## Ru2Al in P-3m1, on the lattice of Cu2Al
DFT-PBEsol results
density of electronic states g(E) within roughly 0.2 eV on either side of the Fermi level: 0.713 states/eV per atom
near-E$_F$ spin polarization: 3.17 %
largest on-site spin moment: 1.077 Bohr magnetons

## Hf$_3$ZrC$_2$N$_2$ in Cmmm, orthorhombic
DFT (LDA) results
density of electronic states g(E) within roughly 0.2 eV on either side of the Fermi level: 0.228 states/eV per atom